First-principles data

Q: What does PET-OMat-S (machine-learned potential) give for BaCuGe3 [I4mm]?
A: The elastic constant C44 is 38.82 GPa, the Poisson's ratio (Hill average) is 0.292, the longitudinal speed of sound in a polycrystal is 3.885 km/s, the transverse speed of sound in a polycrystal is 2.107 km/s and the elastic Debye temperature is 250.4 K.